Computed values

| Formula | Symmetry | System | Theory | Remark | Result |
|---|---|---|---|---|---|
| non-crystalline InGaZnO₄ formed by cooling at 270 kelvin per picosecond | - | O atom (of those within 4 Å) whose 1s level changes most at an O vacancy holding two H (charge 0) | r2SCAN meta-GGA | such values missed their lab check; a learned potential made the glass; some sites include a lasting rearrangement of the glass | size of the quadrupole coupling C_Q of ¹⁷O (mean over 8 sites) 3.75 MHz; size of the quadrupole coupling C_Q of ¹⁷O (lowest of 8 sites) 0.87 MHz; size of the quadrupole coupling C_Q of ¹⁷O (highest of 8 sites) 6.80 MHz; scatter (1σ) of the size of the quadrupole coupling C_Q of ¹⁷O (over 8 sites) 2.19 MHz |
| the aqueous cleavage of the Si-O bond of Si(OH)2F-OSiH3 (a cluster model of SiO2) by H2PO4⁻ | - | 3 further explicit waters, etchant at 1 mol/L, associative path | PBE0-D3(BJ)/SMD//B3LYP-D4 | this method missed its lab check; in ωB97M-V/SMD it lies below a neighboring minimum, so is no barrier from that side | Gibbs energy of the second transition state relative to the separated reactants (H transfer, 25 °C) 35.7 kJ/mol |
| gaseous GeH(SiH3) | - | name: hydrido(silyl)germanium | ωB97X-D3(BJ) | - | zero-point energy 0.826 eV; lowest harmonic wavenumber 93 cm-1; highest harmonic wavenumber 2232 cm-1 |
| MoO₂ on Mo(111) | - | - | detailed balance with unit sticking on rev-vdW-DF2 | this method missed its lab check on binding energies | log10 of the desorption rate constant in s⁻¹ (200 °C) -59.2; log10 of the desorption rate constant in s⁻¹ (300 °C) -45.7; log10 of the desorption rate constant in s⁻¹ (400 °C) -36.2 |
| gas-phase reaction SiMe3(NSi2H6) → SiMe3 + NSi2H6 | - | NSi2H6: disilylamido | CCSD(T)//PBE0-D3(BJ) | not checked against measurements | bond dissociation enthalpy at 298 K 489.9 kJ/mol |
| cyclo[C(C(CH₂)₂)CH(O)CHC(CH)CHCH](ads) on Ru(0001) | - | - | rev-vdW-DF2 | - | net Bader charge on the adsorbate -1.38 e; work function change on adsorption (one adsorbate per 1.59 nm²) -0.67 eV; highest harmonic wavenumber of the adsorbate 3086 cm-1 |
| L12 Al3Li(111) under a thin melt-quenched TiN layer | - | areal atomic density of layer 43 nm⁻², 2 samples averaged, 111 Å² periodic surface cell | PBEsol + Boltzmann transport | the same calculation in r2SCAN missed its lab check on pure metals; a learned potential made the layer; so thin a layer can crystallize, which makes the result depend on the cell | diffuseness 1 - p of electron scattering (share of drift momentum lost, 0 if specular) 0.913; added resistivity times thickness per surface of a thick film 12.91 μΩ cm nm |
| tetragonal (P42/nmc) HfO₂ co-doped with Y on 6.25% and Si on 3.12% of the cation sites, with compensating vacancies on 1.56% of the O sites | - | zero stress, one Hf₂₉Y₂SiO₆₃ special quasirandom structure (SQS) | GGA-PBEsol | not checked against measurements | shortest edge of the pseudocubic cell 5.065 Å; middle edge of the pseudocubic cell 5.065 Å; longest edge of the pseudocubic cell 5.132 Å |
| m-Hf₀.₅Zr₀.₅O₂ (1̄11) slab in vacuum (P21/c, 6 cation layers) | - | alternating Hf/Zr atomic layers, clean surfaces | PBEsol on r2SCAN+rVV10 geometries | not checked against measurements | surface energy (mean of both faces) 1.13 J/m2; energy relative to the bulk monoclinic (P21/c) phase 257.5 meV per cation; magnitude of the difference between its faces' vacuum levels 0.01 eV |
| Co (0001), bare | - | (ethylcyclopentadienyl)(pyrrolyl)ruthenium adsorbed, in-plane cell area 0.84 nm² | RPBE//r2SCAN+rVV10 | not checked against measurements; crowded by its periodic images; the adsorbed molecule has a nearly broken bond | molecular adsorption energy (negative if bound) -0.18 eV |
| SrTiO₃ perovskite containing 1 strontium vacancy and 1 oxygen vacancy per 4 formula units | - | energetically preferred among sampled configurations, mechanically free, P1 structure | HSE06 on r2SCAN+rVV10 geometries | not checked against measurements | calculated band gap 3.69 eV |
| the gas-phase dissociative ionization e⁻ + SF5Br → SF4Br⁺ (as loosely held pieces) + F + 2 e⁻ | - | - | r2SCAN-D4//ωB97X-D3(BJ) | not checked against measurements | thermochemical threshold energy at 0 K 13.16 eV |
| a-Si₂N₂O with mixed termination (1.7 NH₂ + 3.4 OH + 3.4 NH per nm²) | - | reaction N-H* + HfCl4 → N-HfCl3* + HCl, supercell area 1.18 nm², p_gas = 10 Pa | transition-state theory on r2SCAN+rVV10 | this method missed its lab check on sticking probabilities; a lower path may exist; includes a surface proton's move; its edge-sharing tetrahedra may be unusually reactive; one patch of a glass that a learned potential made; the slab has a lower form; with estimated vibrations | log10 of the net rate per site in s⁻¹, ignoring competing reactions (150 °C) -6.2; log10 of the net rate per site in s⁻¹, ignoring competing reactions (250 °C) -2.6; log10 of the net rate per site in s⁻¹, ignoring competing reactions (350 °C) -0.4; log10 of the net rate per site in s⁻¹, ignoring competing reactions (450 °C) 0.0 |
| indium zinc oxide (amorphous, 2 In per 1 Zn) | - | O atom (bonded to 3 In; 3.34 Å from the defect) at an O vacancy holding one H (charge -1; as H on metal; the missing O was bonded to 3 In; nearest metals In at 1.5 Å, In at 2.1 Å, In at 2.4 Å, Zn at 2.4 Å and In at 3.6 Å) | LAK on r2SCAN geometries | such values missed their lab check; a learned potential made the glass; it may ionize in a larger cell; metals trap two of the electrons, and in HSE06 such forms are almost never as stable as charge +1; includes a lasting rearrangement of the glass | quadrupole coupling C_Q of ¹⁷O 3.55 MHz |
| Pca21-phase HfO₂ doped with 12.5% Al and 6.25% Ce (cation-site basis) and containing 3.12% compensating O vacancies (O-site basis) | - | no applied stress, one quasirandom Hf₂₆Al₄Ce₂O₆₂ supercell, single-domain homogeneous reversal, Pbcm-mediated, O crossing from one side of the cation planes to the other | r2SCAN+rVV10 | not checked against measurements | switching barrier 174.8 meV per formula unit; energy of the reversed state relative to the start, with the dopants left in place 7.9 meV per formula unit; spontaneous polarization (half the charge switched along c) 81.1 μC/cm² |
| bare W(110) | - | intact adsorbed HCl, coverage 0.88 per nm² | r2SCAN on r2SCAN+rVV10 geometries | at best metastable, as a reacted form is lower | work function with the adsorbate 4.44 eV |
| NF₃/m-ZrO₂(1̄11) adsorption system, fluorinated surface with 18.0 fluorine atoms/nm² | - | molecular adsorption, coverage 0.75 nm⁻² | HSE06-D3//r2SCAN+rVV10 | not checked against measurements; the surface is metastable, as it has a lower form | adsorption energy (negative if bound) -0.23 eV |
| cell of 16 MgO formula units in the NaCl structure with 2 Be substituting for Mg | - | (111) film in coherent epitaxy on TiN, one quasi-random atomic arrangement of symmetry P1 | r2SCAN+rVV10 | not checked against measurements | effective coordination number of Mg 5.8; largest displacement of Mg from its ideal site 0.14 Å; largest displacement of O from its ideal site 0.21 Å |
| Cl substituting for Si at the coincidence interface of C54 TiSi2(001) with Ti-terminated TiN(111) | - | 1 solute atom/1.38 nm², supercell matching 7:19 surface cells, rotation θ = 4.2°, ε(TiN) = -3.1%, -3.6%, with a < b < c | r2SCAN meta-GGA | this method missed its lab check; an idealized interface, with no sites tried inside the TiN; may not be fully relaxed; the host has moments that may be an artifact; the interface was relaxed in a higher electronic state; the fracture surfaces are metastable; the conductor would break within itself first | Rice-Wang change in the work of separation per solute atom (negative if embrittling) (solute on the TiN fracture surface) -2.73 eV; change in the work of separation per area (solute on the TiN fracture surface) -0.32 J/m² |
| hexagonal LuPtIn | P6̄2m | r2SCAN lattice parameters and atomic positions | r2SCAN with spin–orbit coupling + Boltzmann transport with a constant mean free path | the same calculation in r2SCAN missed its lab check; so anisotropic that a polycrystal's value can lie far from the mean | apparent carrier density from the size of the mean Hall coefficient at 295 K 2.01 ×10²² cm⁻³; Hall mobility at 295 K per nm of mean free path 1.78 cm²/(V s) |
| orthorhombic copper germanide | - | structure optimized with r2SCAN, axes chosen so that b > c > a | r2SCAN + Boltzmann transport with a constant mean free path | this method missed its lab check | apparent carrier density from the size of the mean Hall coefficient at 295 K 4.70 ×10²² cm⁻³; Hall mobility at 295 K per nm of mean free path 1.39 cm²/(V s) |
| SiH₄* → SiH₃* + H* on the Mo/Si-terminated (110) surface of tetragonal MoSi₂ | - | - | RPBE//rev-vdW-DF2 | - | activation barrier from the adsorbed reactant 0.03 eV; energy of the transition state relative to the gas-phase reactant -0.59 eV |
| gas-phase dissociation AlCl3(PMe3) → AlCl2(PMe3) + Cl | - | - | ωB97M-V//ωB97X-D3(BJ) | not checked against measurements | bond dissociation energy at 0 K 5.39 eV |
| reactant complex of the gas-phase reaction Al(CH3CH(CH3)O)(CH3)2 + Si(OH)(NH2)3 → Al(CH3CH(CH3)O)(OSi(NH2)3)(CH3) + CH4 | - | singlet; second reactant: a molecular model of a silanol on nitride; surface modeled: silicon nitride | ωB97X-D3(BJ) | - | entropy at 298 K and 1 bar relative to the separated reactants -219.7 J/(mol K); Al-N distance (additional bond between the two reactants) 2.02 Å; Al-N Mayer bond order (additional bond between the two reactants) 0.58; total Hirshfeld charge on the first reactant's atoms -0.20 e |